formula, symmetry, system, functional, remark, result
GaN, -, "(Va(Ga)–Va(N)) defect complex, spin-polarized, total moment 1 μB at charge state +1 and 0 μB at charge state 0", DD-r2SCAN, such values missed their lab check, photoluminescence linewidth at 0 K for recombination of a conduction-band electron with the defect in charge state +1 0.43 eV; emission linewidth at 0 K for hole capture by the 0 charge state 0.38 eV
baddeleyite-type HfO2, -, "Os(Hf), spin-polarized, total moment 2 μB at charge state 0 and 1 μB at charge state -1", DD-r2SCAN, such values missed their lab check, photoluminescence linewidth at 0 K for recombination of a conduction-band electron with the defect in charge state 0 0.53 eV
4H-SiC, -, "Be(C), at the k site of C, total magnetic moment 1 μ_B for q = -1 and 0 μ_B for q = -2", HSE06 hybrid DFT, the same atoms are lower as another defect; such values missed their lab check, photoluminescence linewidth at 0 K for recombination of a conduction-band electron with the defect in charge state -1 0.40 eV; emission linewidth at 0 K for hole capture by the -2 charge state 0.40 eV
alpha-quartz SiO2, P3221, "C(Si), spin-polarized, total moment 1 μB at charge state -1 and 0 μB at charge state -2", r2SCAN meta-GGA, it has rearranged away from the named sites; one charge is never the lowest (negative U); the same atoms are lower as another defect; a lower electronic state was found; such values missed their lab check, emission linewidth at 0 K for hole capture by the -2 charge state 0.69 eV